DFT results

formula	space group	case	functional	remark	principal ¹⁷O hyperfine value (smallest in size) [MHz]	principal ¹⁷O hyperfine value (middle in size) [MHz]	principal ¹⁷O hyperfine value (largest in size) [MHz]	core-polarization part of the isotropic ¹⁷O hyperfine coupling [MHz]
ferroelectric orthorhombic HfO2	-	Si–Si complex (Si_{Hf}–Si_{Hf}), charge -1, spin 1/2, about C1 symmetry, nucleus: O with 1 Si at 1.67 Å and 2 Hf at 2.05 to 2.24 Å, 1.67 Å from the atom with the most spin	DFT-HSE06	this charge is never the stable one; the electron may be partly the host's own	-37.3	-38.0	-59.8	4.90
alpha-Al2O3	R-3c, no. 167	Ca–Y complex (Ca_{Al}–Y_{Al}), charge 0, spin 1/2, about C1 symmetry, nucleus: O with 3 Al at 1.87 to 1.98 Å and 1 Ca at 2.47 Å, with the most spin	DFT-HSE06	-	50.4	50.7	-249	84.4
rock-salt MgO	-	Nb substitutional on Mg (Nb_{Mg}), charge +2, spin 1/2, about D4h symmetry, nucleus: O with 1 Nb at 2.00 Å and 5 Mg at 2.18 to 2.27 Å, 2.0 Å from the atom with the most spin, mean of 2 alike	DFT-HSE06	-	0.28	2.86	2.86	-1.94
monoclinic ZrO2	P21/c	Nb on Zr's site, charge 0, spin 1/2, about C1 symmetry, nucleus: O with 1 Nb at 2.00 Å and 2 Zr at 2.10 to 2.15 Å, 2.0 Å from the atom with the most spin	DFT-HSE06	-	-3.16	6.08	9.57	0.25
β-Ga2O3	C2/m	Pd on Ga's site, charge 0, spin 1/2, on the Ga site with 6 O at a mean 2.00 Å, about C1 symmetry, nucleus: O with 2 Ga at 1.83 to 1.84 Å and 1 Pd at 2.00 Å, 2.0 Å from the atom with the most spin	DFT-HSE06	-	-11.4	-11.6	-16.8	0.49
alpha-quartz GeO2	P3_121, no. 152	Hf–N complex (Hf_{Ge}–N_{O}), charge +1, spin 1, about C1 symmetry, nucleus: O with 1 Ge at 1.73 Å and 1 Hf at 1.92 Å, 2.82 Å from the atom with the most spin	DFT-HSE06	-	-2.47	-2.64	-8.83	1.66
cubic Y2O3	Ia-3	N on O's site next to N on O's site, charge +1, spin 1/2, about C2 symmetry, nucleus: O with 4 Y at 2.24 to 2.33 Å, 2.97 Å from the atom with the most spin, mean of 2 alike	DFT-HSE06	-	0.33	0.68	0.71	-0.13
alpha-quartz SiO2	P3_221, no. 154	S–H complex (S_{O}–H_{i}), charge 0, spin 1/2, about C1 symmetry, nucleus: O with 2 Si at 1.61 Å, 2.57 Å from the atom with the most spin	DFT-HSE06	this charge is never the stable one	-4.08	-4.13	-13.9	2.33
ordered Hf0.5Zr0.5O2	Pc, no. 7	S substitutional on O (S_{O}), polar orthorhombic phase, Hf and Zr in alternate (001) planes, charge +1, spin 1/2, on the O site with 2 Hf and 1 Zr at a mean 2.11 Å, about C1 symmetry, nucleus: O with 2 Hf at 2.05 to 2.26 Å and 1 Zr at 2.17 Å, 2.74 Å from the atom with the most spin	DFT-HSE06	this charge is never the stable one	-10.7	-11.0	-64.0	15.0
tetragonal SrTiO3	I4/mcm, no. 140	Mo substitutional on Ti (Mo_{Ti}), charge +1, spin 1/2, about C1 symmetry, nucleus: O with 1 Mo at 1.86 Å, 1 Ti at 2.14 Å and 2 Sr at 2.69 to 2.73 Å, 1.86 Å from the atom with the most spin	DFT-HSE06	some of the distortion may be the host's own	-0.21	4.64	4.80	-3.48
zircon-type HfSiO4	-	Ti substitutional on Hf (Ti_{Hf}), charge +1, spin 1/2, about C1 symmetry, nucleus: O with 1 Si at 1.61 Å, 1 Hf at 2.21 Å and 1 Ti at 2.23 Å, 2.5 Å from the atom with the most spin	DFT-HSE06	-	3.55	3.66	-23.9	7.53